Simulation summary

Q: What does r²SCAN give for B20 nickel monosilicide (-2.4% axial strain in the [111] direction)?
A: The lowest q = 0 optical phonon frequency ν<sub>opt</sub> (minus sign if imaginary) is 120.4 cm^-1.

Q: What does r²SCAN give for BaTa2As2O11 (space group R-3m) (+2.4% biaxial strain in the (11-20) plane)?
A: The a is 5.537 Å, the unit-cell parameter c is 29.65 Å, the D<sub>calc</sub> is 5.323 g cm⁻³, the average nearest-neighbor distance ⟨d<sub>NN</sub>⟩ is 1.829 Å, the longest O–neighbour distance in the first coordination sphere is 1.902 Å and the perpendicular strain ε<sub>⊥</sub> along the (11-20) normal is -1.343 %.

Task: estimate the GGA-PBEsol result for BaMn<sub>2</sub>Bi<sub>2</sub> (space group I4/mmm) (at 1 GPa) (remark: without LO-TO splitting).
Answer: highest phonon wavenumber at q = 0 (without LO–TO splitting) 195 cm^-1

Task: estimate the GGA-PBEsol result for Ta2O5 (space group Cmmm) (at 9 GPa) (remark: without LO-TO splitting).
Answer: highest phonon wavenumber at q = 0 (without LO–TO splitting) 918 cm^-1

Task: estimate the GGA-PBEsol result for Ni4SnSiO8 (space group F-43m) (at 4 GPa).
Answer: magnetization M 0.57 μB/atom

Task: estimate the BLYP result for Ta2Zr2Ru (space group I4/mmm).
Answer: average volume per atom 20.0 Å³ per atom

Q: What does HSE give for HgGa<sub>2</sub>Se<sub>2</sub>Te<sub>2</sub> (space group C2)?
A: The average volume per atom is 29.6 Å³ per atom.

Task: estimate the r²SCAN result for Y2Mn2CoCuGe4 (space group C222).
Answer: magnetization M 0.82 μB/atom

Q: What does GGA-PBEsol give for YScSe<sub>2</sub> (space group R-3m)?
A: The single-crystal elastic constant C13 is 77.06 GPa, the single-crystal elastic constant C33 is 113.0 GPa, the single-crystal elastic constant C44 is 71.62 GPa, the direction-averaged Drude plasma frequency is 5.819 eV, the basal-plane Drude plasma energy ħω_p is 5.769 eV and the Drude ħω_p (c-axis component) is 5.920 eV.

Task: estimate the EAM (force field) result for Ti<sub>2</sub>W (space group I4/mmm) (under biaxial strain of +3% in the (001) plane, other dimensions fixed).
Answer: strain energy E<sub>s</sub> 37.74 meV per atom and average in-plane stress (σ<sub>xx</sub> + σ<sub>yy</sub>)/2 (tensile > 0) 11.27 GPa

Task: estimate the r²SCAN result for La<sub>2</sub>Co<sub>4</sub>ZnGe<sub>3</sub> (space group P-4m2) (remark: without LO-TO splitting).
Answer: highest phonon wavenumber at q = 0 (without LO–TO splitting) 251 cm^-1

Task: estimate the GGA-PBEsol result for LiVTe<sub>2</sub> (space group P6<sub>3</sub>/mmc) (remark: doubtful).
Answer: electron band mass 0.76 m₀

Q: What does r²SCAN give for Pt4SiGe3 (space group Pmm2)?
A: The average volume per atom is 19.9 Å³ per atom.

Task: estimate the SevenNet-0 (machine-learned potential) result for Pb<sub>2</sub>Nb<sub>2</sub>O<sub>7</sub> (space group Cmc2<sub>1</sub>) (remark: without LO-TO splitting).
Answer: highest phonon wavenumber at q = 0 (without LO–TO splitting) 838 cm^-1

Task: estimate the r²SCAN result for IrNiCu (space group I4mm) (at 7.5 GPa).
Answer: average volume per atom 11.8 Å³ per atom

Task: estimate the GGA-PBEsol result for HfSi<sub>3</sub>O<sub>8</sub> (space group C2/m).
Answer: Hill shear modulus 160.6 GPa, Hill-averaged Young's modulus 402.9 GPa, ν<sub>H</sub> 0.254, v<sub>L</sub> (polycrystal) 8.956 km/s and transverse acoustic velocity v<sub>T</sub> in polycrystalline form 5.142 km/s

Task: estimate the r²SCAN result for Ge<sub>5</sub>C (space group I-4m2) (remark: metallic, and in good metals electrons carry most of the heat; the lattice part leaves out scattering by electrons, so may be too high).
Answer: lowest q = 0 optical phonon frequency ν<sub>opt</sub> (minus sign if imaginary) 76.95 cm^-1, isotropic average of the lattice thermal conductivity tensor at room temperature 22.56 W/m-K, κ<sub>ph</sub>(300 K) perpendicular to the c axis 24.07 W/m-K, lattice thermal conductivity κ<sub>L</sub> along c at room temperature 19.53 W/m-K and Tr(κ<sub>L</sub>)/3 at room temperature with zero isotopic mass variance 25.33 W/m-K

Task: estimate the GGA-PBEsol result for EuPd<sub>2</sub>Pt<sub>2</sub>Ag (space group Imm2).
Answer: incompressibility 154 GPa

Q: What does HSE give for Co<sub>4</sub>HfZrSi<sub>4</sub> (space group Cmmm)?
A: The average volume per atom is 13.0 Å³ per atom.

Task: estimate the vdW-DF-cx result for Ni3Sn-type Ti<sub>3</sub>In.
Answer: theoretical band-gap energy 0.00 eV

Task: estimate the r²SCAN result for Mg<sub>3</sub>SSe<sub>2</sub> (space group Immm) (biaxially strained by +2% in the (001) plane).
Answer: average volume per atom 20.0 Å³ per atom

Q: What does r2SCAN+D3(BJ) give for BF<sub>2</sub> (space group P2<sub>1</sub>/c) (at 2 GPa)?
A: The longest F–neighbour distance in the first coordination sphere is 1.327 Å and the volume change is -10.95 %.

Task: estimate the HISS+SOC result for RbSr<sub>2</sub>O<sub>6</sub>At (space group R-3) (remark: without LO-TO splitting).
Answer: highest phonon wavenumber at q = 0 (without LO–TO splitting) 702 cm^-1

Q: What does GGA-PBEsol give for BaCd<sub>2</sub>AgZn (space group I4mm)?
A: The average volume per atom is 24.5 Å³ per atom.

Task: estimate the DFT-LDA result for CaPdAg<sub>4</sub> (space group F-43m) (biaxially strained by +0.5% in the (111) plane).
Answer: theoretical band-gap energy 0.00 eV

Task: estimate the DD-PBE0 result for CdSiF<sub>6</sub> (space group R-3).
Answer: theoretical band-gap energy 11.42 eV

Q: What does r²SCAN give for W<sub>2</sub>Mo<sub>4</sub>Co<sub>3</sub>Ru (space group Amm2) (remark: doubtful: two programs disagree under PBEsol)?
A: The magnetization M is 0.48 μB/atom.

Q: What does HSE give for CsRbK<sub>2</sub>Se<sub>2</sub> (space group P4mm)?
A: The theoretical band-gap energy is 2.81 eV.

Task: estimate the HSE result for TiWGe (space group I4mm).
Answer: Debye temperature from elastic constants 429.3 K

Task: estimate the PET-MAD-S 1.6 (machine-learned potential) result for Ca<sub>2</sub>ThS<sub>4</sub> (space group Cmmm) (-4.5% strain along [001], no Poisson relaxation).
Answer: strain energy E<sub>s</sub> 21.34 meV per atom and σ (uniaxial, tension positive) -5.721 GPa

Q: What does r²SCAN give for Rb<sub>3</sub>KNa<sub>4</sub>S<sub>4</sub> (space group I4mm)?
A: The ⟨ε<sub>∞</sub>⟩ is 3.289, the mean long-wavelength refractive index is 1.813 and the optical birefringence (extraordinary minus ordinary) is 0.008.

Q: What does HSE give for Ga<sub>2</sub>Al<sub>2</sub>PSb<sub>3</sub> (space group Cm)?
A: The theoretical band-gap energy is 1.07 eV.